Computed values

formula & space group & theory & remark & energy relative to competing phases [meV per atom] \\
\hline
CsPt$_2$Cd$_3$ & P6/mmm, no. 191 & r2SCAN & with spin-orbit coupling & 75 \\
Pb$_8$ThZr$_6$TcO$_{24}$ & R3, no. 146 & r2SCAN & with spin-orbit coupling & 82 \\